PBE0-D3(BJ)//ωB97X-D3(BJ) predicts that the reaction (COF)₂(g) + e⁻ → OCFCO⁻(g, weakly bound fragment complex) + F(g) (parent molecule: oxalyl fluoride) (remark: not checked against measurements) has a thermochemical threshold at 0 K of 3.06 eV.

ωB97M-V/SMD//B3LYP-D4 gives the fourth transition state in the aqueous cleavage of the Si-N bond of Si(NHSiH3)2F-NHSiH3 (a cluster model of silicon nitride) by water (helped by ethylenediamine) (3 further explicit waters, etchant at 1 mol/L, associative path; at this point: Si-N breaks and H transfer) a WBI of the Si–N bond to the leaving group of 0.33, an IAO charge on the central Si atom of 1.78 e and an IAO partial charge of the leaving nitrogen atom of -0.94 e.